Computed values

Co1 Hf1 Si1 in I4/mmm; MACE-MPA-0 (machine-learned potential); K_0: 156 GPa
Pd1 Pt4 Zn5 in P4/mmm, (110) face, t_film = 8.0 Å; HISS; calculated band gap E_g: 0.00 eV